Formula	Symmetry	System	Method	Remark	Result
freestanding (111)-oriented HfO2 thin film 2 cation layers thick, cut from the ferroelectric orthorhombic Pca2_1 phase	-	uncapped film with its in-plane lattice relaxed, polar direction c, areas of the unrelaxed cut, sides named by that cut's polarization	PBEsol on r2SCAN+rVV10 geometries	not checked against measurements	energy of the parent bulk crystal relative to the bulk monoclinic (P21/c) phase 60.0 meV per cation
a-InGaZnO4	-	O atom (bonded to 2 Ga and 1 Zn; 3.90 Å from the defect) at interstitial H (charge +1; as a hydroxyl; nearest metals Ga at 2.4 Å, Zn at 2.5 Å, In at 2.7 Å, Ga at 2.8 Å and In at 3.1 Å)	r2SCAN meta-GGA	such values missed their lab check; a learned potential made the glass	¹⁷O quadrupolar coupling constant C_Q 5.23 MHz; quadrupolar asymmetry parameter ηQ 0.45
rutile GeO2	P42/mnm	Y on Ge's site, charge -1	r2SCAN meta-GGA	-	O Bader charge (mean of 6 atoms, 2.1 Å from defect centre) -1.33 e; Ge Bader charge (mean of 2 atoms, 2.9 Å from defect centre) 2.60 e; O Bader charge (mean of 4 atoms, 3.3 Å from defect centre) -1.30 e; Ge Bader charge (mean of 3 atoms, 3.5 Å from defect centre) 2.59 e
SiO2/strained-Si0.75Ge0.25(001) (in-plane lattice constant of Si)	-	O atom (bonded to 2 Si at 1.65 to 1.66 Å with an angle of 149°; 4.1 Å from the defect's centre; 0.2 Å into the Si0.75Ge0.25 from the interface) at interstitial H (charge -1; 0.5 Å into the Si0.75Ge0.25 from the interface) in a stack	PBEsol ΔSCF on HSE06 geometries	atoms' shifts narrowly missed their lab check; one small model of the interface; the alloy is an ordered stand-in	O 1s binding energy shift with respect to the same atom without the defect -0.28 eV; initial-state O 1s binding energy shift relative to the same atom in the defect-free structure -0.30 eV; final-state (screening) contribution to the O 1s binding energy shift relative to the same atom in the defect-free structure 0.02 eV